DFT results

According to GFN1-xTB (tight binding), Al1 B4 N1 P4 in R3m, rhombohedral (under 5 GPa) has a density of states within about 0.2 eV of the Fermi level of 0.090 states/eV per atom.
At the MS-PBEl level, Hf1 Se2 Te2 Ti1 in Cm, monoclinic shows a density of states within about 0.2 eV of the Fermi level of 0.223 states/eV per atom.
According to revTPSS, Al2 Mo2 Ta1 W3 in C2, monoclinic has a density of states within about 0.2 eV of the Fermi level of 0.307 states/eV per atom.
According to HSE06, MoMnNi6 in P-6m2 (remark: doubtful: the cell isn't fully relaxed) has a density of states within about 0.2 eV of the Fermi level of 0.397 states/eV per atom, a spin polarisation near the Fermi level of -8.78 % and a largest spin moment on one atom of 4.158 μB.
According to PBEsol, MgYAu2 in P4/mmm has a density of states within about 0.2 eV of the Fermi level of 0.479 states/eV per atom, a mean Fermi velocity of 7.013 10⁵ m/s, a shear modulus (Hill average) of 32.50 GPa, a Young's modulus (Hill average) of 86.90 GPa, an energy relative to the P63/mmc structure of 54.89 meV/atom and a Poisson's ratio (Hill average) of 0.337.
According to MS1, ScSiGe in Cmcm (on the lattice of ScAlGe) has a density of states within about 0.2 eV of the Fermi level of 0.363 states/eV per atom.
At the HSE06 level, Au1 Ir3 Y4 in P4/mmm, tetragonal (under 3 GPa) (remark: doubtful) shows a density of states within about 0.2 eV of the Fermi level of 0.339 states/eV per atom.
According to PBEsol, As1 Ta1 Te1 in Immm, orthorhombic has a density of states within about 0.2 eV of the Fermi level of 0.517 states/eV per atom.